Computed values

rev-vdW-DF2 predicts that the reaction AlH3(N(CH3)3)* → AlH2(N(CH3)3)* + H* on Al-terminated θ-CuAl2(001) precovered with 6.2 I per nm² (1.46 nm² cell) has a d(Al–H) at the transition state for the bond being cleaved of 2.17 Å, an imaginary frequency of the transition state (magnitude, rigid slab) of 103 cm-1, a net Bader charge of the adsorbate at the transition state of -0.20 e and a zero-point vibrational energy correction to the forward reaction barrier of -0.03 eV.

rev-vdW-DF2 gives the surface reaction AlH3Cl* + ZrCl3* → ZrHCl3* + AlH2Cl* on Al-terminated D0_23-ZrAl3(110) a d(Al–H) at the transition state for the bond being cleaved of 2.06 Å, a H-Zr separation at the saddle point for the nascent bond of 3.01 Å, an imaginary frequency of the transition state (magnitude, rigid slab) of 260 cm-1, a net Bader charge of the adsorbate at the transition state of -2.26 e and a zero-point vibrational energy correction to the forward reaction barrier of -0.05 eV.

rev-vdW-DF2 predicts that the surface reaction AlH(CH3)2* → Al(CH3)2* + H* on aluminum-terminated RuAl(100) precovered with 6.5 CH3/nm² (1.07 nm² cell) (remark: the barrier may be too high, as the path starts above the reactants' lowest state; the layer rearranges into a higher form than its reference, and a lower one may exist) has a d(Al–H) at the transition state for the bond being cleaved of 2.13 Å, an imaginary frequency of the transition state (magnitude, rigid slab) of 1025 cm-1, a net Bader charge of the adsorbate at the transition state of -0.32 e and a zero-point vibrational energy correction to the forward reaction barrier of -0.10 eV.